formula; system; functional; remark; result
vacant O site in amorphous In–Ga oxide (In:Ga = 3:1); simulation cell of 180 atoms, sample ID 2; HSE06 + transition-state theory with r2SCAN prefactors; "a learned potential made the glass; not checked against measurements"; Arrhenius pre-exponential of the diffusivity as log10(D0 in cm²/s), q = +2, T = 100–400 °C -0.5
H interstitial in an amorphous In-Zn mixed oxide (In:Zn = 2:1 by moles of metal); simulation cell of 168 atoms, sample ID 2; HSE06 + transition-state theory with r2SCAN prefactors; "a learned potential made the glass; the activation energy is too high, to judge by measurements"; Arrhenius pre-exponential of the diffusivity as log10(D0 in cm²/s), q = +1, T = 100–400 °C -0.5